{"compound": "Ag5Al", "space_group": "Cm, No. 8", "method": "DFT (r2SCAN)", "unit cell dimension a [angstrom]": 10.60, "b lattice parameter [angstrom]": 2.930, "c [angstrom]": 6.786}
{"compound": "chalcopyrite ZnSnAs2", "method": "DFT (r2SCAN)", "unit cell dimension a [angstrom]": 5.864, "c [angstrom]": 11.77, "experiment": "a = 5.851, c = 11.704 Å (chalcopyrite, 298 K)"}
{"compound": "Hf2MoPd", "space_group": "P4/mmm, No. 123", "system": "tungsten incorporated on the molybdenum sublattice (WMo), 1 in 8", "method": "DFT (r2SCAN)", "unit cell dimension a [angstrom]": 3.323, "c [angstrom]": 6.546, "average of the 8 shortest interatomic distances from the doping site [angstrom]": 2.836, "change in average atomic volume [%]": 0.073}
{"compound": "YSc2In3Te6", "space_group": "C2/m, No. 12", "system": "thallium incorporated on the indium sublattice (TlIn) (site 2 of 2), 1 in 9", "method": "DFT (r2SCAN)", "unit cell dimension a [angstrom]": 7.472, "b lattice parameter [angstrom]": 12.88, "c [angstrom]": 8.340, "average of the 6 shortest interatomic distances from the doping site [angstrom]": 3.403, "change in average atomic volume [%]": 0.354}